DFT results

Task: estimate the DFT-HSE06 result for CuHg2AlTe4 in I-42m, #121.
Answer: calculated band-gap energy 0.9 eV